Calculated properties

crystal  space group  system  method  remark  result
MgHgZnS₃  C2  antimony on the mercury site, 1 in every 5 substituted  r2SCAN  -  net spin moment of the cell 0.999 μB; largest spin moment on one atom 0.300 μB
Ga₆AlN₇  I-4m2  carbon on the nitrogen site (site 2 of 4), 14.3% C-doped  r2SCAN  doubtful  net spin moment of the cell 0.429 μB; largest spin moment on one atom 0.285 μB
KFeMo₂O₈  P-3  neutral molybdenum vacancy, supercell size: 36 atoms  PBEsol  doubtful: two programs disagree under PBEsol  net spin moment of the cell 15 μB
Sr₃Sc₂Cu₂O₅Se₂  I4/mmm  neutral scandium vacancy, supercell size: 28 atoms  PBEsol  doubtful: the moment doesn't fit the electron count, so bands are partly filled on this k-mesh  net spin moment of the cell 0.839 μB; largest spin moment on one atom 0.299 μB